Within DFT (r2SCAN), WZn2MgAs4 in I-42m is found to have an a-axis length of 5.830 Å, a unit cell dimension c of 11.19 Å, a density of 5.574 g cm⁻³ and an average nearest-neighbor distance of 2.439 Å.

Cs2AuCl in Cmcm was studied in DD-r2SCANH, where its computed smallest direct gap equals 1.730 eV.

Within MACE-MPA-0 (machine-learned potential), Zn4Au4Y2CaSr in C2/m (-1.2% biaxial strain in the (001) plane) is found to have a lowest zone-center optical phonon frequency (negative if imaginary) of 42.01 cm-1.

NaCsGe2F6 in Pm was studied in DFT (r2SCAN), where its atomic volume equals 23.2 Å^3/atom.

WHfGe2Si2 in P4mm was studied in DFT-PBEsol, where its density of states within about 0.2 eV of the Fermi energy equals 0.287 states/eV per atom, its modulus of rigidity (Hill average) equals 127.8 GPa, its E_VRH equals 304.9 GPa, its elastic tensor component C11 equals 279.4 GPa, its elastic tensor component C12 equals 115.8 GPa and its elastic tensor component C13 equals 98.82 GPa.

In2ScRbI6 in R3 was studied in PET-MAD-S 1.6 (machine-learned potential), where its K0 equals 10 GPa.

MoGeSi in C2/m was studied in DFT-PBEsol, where its lowest zone-center optical phonon frequency (negative if imaginary) equals 166.9 cm-1, its λ equals 0.097 and its electron mean free path at room temperature equals 28.60 nm.

CaGeCl4 in C2/m was studied in rVV10 (remark: without LO-TO splitting), where its highest-frequency Γ mode without LO–TO splitting equals 256 cm-1.